First-principles data

[r2SCAN+rVV10] La₄GeSe₃ (I4/mmm): ωp = 3.75 eV, root mean square (RMS) electron velocity on the Fermi surface = 6.20 ×10⁵ m/s, ρ0 × λ = 22.4 ×10⁻¹⁶ Ω m², ωp,min = 3.46 eV, largest intraband plasma frequency = 3.88 eV, resistivity scaling figure of merit ρλ for the best axis = 21.1 ×10⁻¹⁶ Ω m²
[DFT-r2SCAN] La₂Zn₃Sn (Fmmm): ωp = 2.43 eV, root mean square (RMS) electron velocity on the Fermi surface = 3.17 ×10⁵ m/s, ρ0 × λ = 29.1 ×10⁻¹⁶ Ω m², ωp,min = 2.06 eV, largest intraband plasma frequency = 2.62 eV, resistivity scaling figure of merit ρλ for the best axis = 24.0 ×10⁻¹⁶ Ω m²
[DFT-r2SCAN] La2Rh2GeSi (P4mm): ωp = 2.08 eV, root mean square (RMS) electron velocity on the Fermi surface = 2.91 ×10⁵ m/s, ρ0 × λ = 36.0 ×10⁻¹⁶ Ω m², ωp,min = 2.06 eV, largest intraband plasma frequency = 2.09 eV, resistivity scaling figure of merit ρλ for the best axis = 34.2 ×10⁻¹⁶ Ω m²
[DFT-r2SCAN] HfVCAs (P6₃mc): ωp = 2.40 eV, root mean square (RMS) electron velocity on the Fermi surface = 4.16 ×10⁵ m/s, ρ0 × λ = 38.2 ×10⁻¹⁶ Ω m², ωp,min = 2.39 eV, largest intraband plasma frequency = 2.41 eV, resistivity scaling figure of merit ρλ for the best axis = 36.9 ×10⁻¹⁶ Ω m²
[DFT-r2SCAN] Sc₃Co₈Zn (R3m): ωp = 3.24 eV, root mean square (RMS) electron velocity on the Fermi surface = 2.38 ×10⁵ m/s, ρ0 × λ = 14.0 ×10⁻¹⁶ Ω m², ωp,min = 2.78 eV, largest intraband plasma frequency = 3.45 eV, resistivity scaling figure of merit ρλ for the best axis = 12.3 ×10⁻¹⁶ Ω m²
[DFT-r2SCAN] Hf₃CuO (Cmcm): ωp = 3.50 eV, root mean square (RMS) electron velocity on the Fermi surface = 3.11 ×10⁵ m/s, ρ0 × λ = 14.0 ×10⁻¹⁶ Ω m², ωp,min = 2.55 eV, largest intraband plasma frequency = 4.78 eV, resistivity scaling figure of merit ρλ for the best axis = 8.26 ×10⁻¹⁶ Ω m²
[DFT-r2SCAN] Mg₂Zn (I4/mcm): ωp = 7.32 eV, root mean square (RMS) electron velocity on the Fermi surface = 10.3 ×10⁵ m/s, ρ0 × λ = 10.0 ×10⁻¹⁶ Ω m², ωp,min = 7.06 eV, largest intraband plasma frequency = 7.46 eV, resistivity scaling figure of merit ρλ for the best axis = 9.60 ×10⁻¹⁶ Ω m²
[r2SCAN+U+rVV10] Cs₂CrBr₆ (Fm3̄m): ωp = 1.26 eV, root mean square (RMS) electron velocity on the Fermi surface = 1.43 ×10⁵ m/s, ρ0 × λ = 47.6 ×10⁻¹⁶ Ω m²
[DFT-r2SCAN] jacutingaite (HgPt₂Se₃): ωp = 1.76 eV, root mean square (RMS) electron velocity on the Fermi surface = 4.63 ×10⁵ m/s, ρ0 × λ = 82.8 ×10⁻¹⁶ Ω m², ωp,min = 1.38 eV, largest intraband plasma frequency = 1.92 eV, resistivity scaling figure of merit ρλ for the best axis = 71.5 ×10⁻¹⁶ Ω m²
[DFT-r2SCAN] ZrRhPt (P6₃/mmc): ωp = 3.87 eV, root mean square (RMS) electron velocity on the Fermi surface = 4.18 ×10⁵ m/s, ρ0 × λ = 14.5 ×10⁻¹⁶ Ω m², ωp,min = 3.62 eV, largest intraband plasma frequency = 4.32 eV, resistivity scaling figure of merit ρλ for the best axis = 10.1 ×10⁻¹⁶ Ω m²
[DFT-r2SCAN] Sc₃Ni₂Zn₄ (C2/m): ωp = 3.51 eV, root mean square (RMS) electron velocity on the Fermi surface = 3.60 ×10⁵ m/s, ρ0 × λ = 15.4 ×10⁻¹⁶ Ω m², ωp,min = 2.29 eV, largest intraband plasma frequency = 4.38 eV, resistivity scaling figure of merit ρλ for the best axis = 10.3 ×10⁻¹⁶ Ω m²
[DFT-r2SCAN] CaAg₂Au₄Ge (R3̄m): ωp = 5.28 eV, root mean square (RMS) electron velocity on the Fermi surface = 8.87 ×10⁵ m/s, ρ0 × λ = 16.5 ×10⁻¹⁶ Ω m², ωp,min = 5.12 eV, largest intraband plasma frequency = 5.59 eV, resistivity scaling figure of merit ρλ for the best axis = 14.1 ×10⁻¹⁶ Ω m²